First-principles data

Task: estimate the GGA-PBEsol result for wurtzite ZnO with 6.25% uncompensated vacancies on the oxygen sublattice (fully relaxed Zn48O45 supercell, single-domain) (remark: not checked against measurements).
Answer: second-order elastic constant C11 190 GPa, second-order elastic constant C12 108 GPa, second-order elastic constant C13 92 GPa, second-order elastic constant C33 196 GPa and second-order elastic constant C44 37 GPa

Task: estimate the DFT-LDA result for ferroelectric Pca21-phase ZrO2 with uncompensated V_O (1.56% of O sites) ((111) thin film biaxially strained by 0%, Zr32O63 simulation cell, single-domain state, x_1 along the long axis, x_3 along P measured from fluorite) (remark: not checked against measurements).
Answer: second-order elastic constant C11 399 GPa, second-order elastic constant C22 385 GPa, second-order elastic constant C33 351 GPa, second-order elastic constant C23 128 GPa, second-order elastic constant C13 128 GPa and second-order elastic constant C12 167 GPa

Task: estimate the r²SCAN result for HfO2 (Pca2₁) ((001) film with εxx = εyy = -2% in the film plane, monodomain, index 1 for the long axis, index 3 for the polarization direction relative to fluorite) (remark: not checked against measurements).
Answer: second-order elastic constant C11 474 GPa, second-order elastic constant C22 431 GPa, second-order elastic constant C33 444 GPa, second-order elastic constant C23 156 GPa, second-order elastic constant C13 143 GPa and second-order elastic constant C12 202 GPa

Q: What does r2SCAN+rVV10 give for polar orthorhombic Hf0.5Zr0.5O2 (space group 29) with cation-site Er at 6.25% and compensating O vacancies on 1.56% of the O sublattice (coherently strained (001) film, -2% biaxial, disorder represented by one Hf15Zr15Er2O63 quasirandom cell, single ferroelectric domain, 1-axis long, 3-axis parallel to the fluorite-referenced polarization) (remark: not checked against measurements)?
A: The second-order elastic constant C11 is 438 GPa, the second-order elastic constant C22 is 393 GPa, the second-order elastic constant C33 is 414 GPa, the second-order elastic constant C23 is 147 GPa, the second-order elastic constant C13 is 142 GPa and the second-order elastic constant C12 is 199 GPa.

Task: estimate the r2SCAN+rVV10 result for polar orthorhombic ZrO2 (space group 29) with cation-site Gd at 6.25% and compensating O vacancies on 1.56% of the O sublattice (coherently strained (001) film, +3% biaxial, disorder represented by one Zr30Gd2O63 quasirandom cell, single ferroelectric domain, 1-axis long, 3-axis parallel to the fluorite-referenced polarization) (remark: not checked against measurements).
Answer: second-order elastic constant C11 176 GPa, second-order elastic constant C22 322 GPa, second-order elastic constant C33 327 GPa, second-order elastic constant C23 101 GPa, second-order elastic constant C13 59 GPa and second-order elastic constant C12 35 GPa

Q: What does GGA-PBEsol give for wurtzite Al0.67Sc0.33N with Mg on 8.33% of the cation sites and Ti on 8.33% of the cation sites (stress-free, one quasi-random Al24Sc16Ti4Mg4N48 cell, single domain) (remark: not checked against measurements)?
A: The second-order elastic constant C11 is 276 GPa, the second-order elastic constant C12 is 159 GPa, the second-order elastic constant C13 is 137 GPa, the second-order elastic constant C33 is 98 GPa and the second-order elastic constant C44 is 109 GPa.

Q: What does GGA-PBEsol give for wurtzite ZnO with Be on 8.33% of the cation sites (stress-free, one quasi-random Zn44Be4O48 cell, single domain) (remark: not checked against measurements)?
A: The second-order elastic constant C11 is 212 GPa, the second-order elastic constant C12 is 124 GPa, the second-order elastic constant C13 is 110 GPa, the second-order elastic constant C33 is 227 GPa and the second-order elastic constant C44 is 40 GPa.

Q: What does GGA-PBEsol give for polar orthorhombic HfO2 (space group 29) with cation-site Gd at 6.25% and compensating O vacancies on 1.56% of the O sublattice (coherently strained (001) film, +1% biaxial, disorder represented by one Hf30Gd2O63 quasirandom cell, single ferroelectric domain, 1-axis long, 3-axis parallel to the fluorite-referenced polarization) (remark: not checked against measurements)?
A: The second-order elastic constant C11 is 319 GPa, the second-order elastic constant C22 is 366 GPa, the second-order elastic constant C33 is 355 GPa, the second-order elastic constant C23 is 117 GPa, the second-order elastic constant C13 is 99 GPa and the second-order elastic constant C12 is 118 GPa.

Q: What does GGA-PBEsol give for Pca21-phase HfO2 doped with 12.5% La and 6.25% Ti (cation-site basis) and containing 3.12% compensating O vacancies (O-site basis) (unstressed, one Hf26La4Ti2O62 special quasi-random structure, single-domain, long axis labelled 1, positive 3 along the polarization relative to the fluorite parent phase) (remark: not checked against measurements; the polar phase is strongly distorted)?
A: The second-order elastic constant C11 is 249 GPa, the second-order elastic constant C22 is 338 GPa, the second-order elastic constant C33 is 324 GPa, the second-order elastic constant C23 is 130 GPa, the second-order elastic constant C13 is 75 GPa and the second-order elastic constant C12 is 118 GPa.

Q: What does r²SCAN give for polar orthorhombic (Pca21) ZrO2 with Ca on 3.12% of the cation sites and compensating vacancies on 1.56% of the O sites ((111) film at +1% biaxial strain, one quasi-random Zr31CaO63 cell, single domain, axis 1 the long one and 3 along the polarization as counted from fluorite) (remark: not checked against measurements)?
A: The second-order elastic constant C11 is 305 GPa, the second-order elastic constant C22 is 365 GPa, the second-order elastic constant C33 is 368 GPa, the second-order elastic constant C23 is 119 GPa, the second-order elastic constant C13 is 90 GPa and the second-order elastic constant C12 is 116 GPa.

Q: What does HSE give for polar orthorhombic HfO2 (space group 29) with cation-site Y at 6.25% and compensating O vacancies on 1.56% of the O sublattice (unstressed, one Hf30Y2O63 special quasi-random structure, single-domain, long axis labelled 1, positive 3 along the polarization relative to the fluorite parent phase) (remark: not checked against measurements)?
A: The second-order elastic constant C11 is 360 GPa, the second-order elastic constant C22 is 403 GPa, the second-order elastic constant C33 is 401 GPa, the second-order elastic constant C23 is 130 GPa, the second-order elastic constant C13 is 106 GPa and the second-order elastic constant C12 is 140 GPa.

Task: estimate the DFT-LDA result for wurtzite AlN with Be on 8.33% of the cation sites and Hf on 8.33% of the cation sites (stress-free, one quasi-random Al40Be4Hf4N48 cell, single domain) (remark: not checked against measurements).
Answer: second-order elastic constant C11 360 GPa, second-order elastic constant C12 145 GPa, second-order elastic constant C13 126 GPa, second-order elastic constant C33 297 GPa and second-order elastic constant C44 107 GPa